Calculated properties

LAK on r2SCAN geometries gives an O atom (bonded to 2 In and 1 Ga; 1.83 Å from the defect) at interstitial H (charge +1; as a hydroxyl; nearest metals Zn at 2.4 Å, In at 2.7 Å, In at 2.7 Å, In at 2.7 Å and Ga at 3.4 Å) in amorphous In-Ga-Zn oxide (In:Ga:Zn = 3:1:2) (remark: such values missed their lab check; a learned potential made the glass) a ¹⁷O quadrupolar coupling constant C_Q of -3.97 MHz.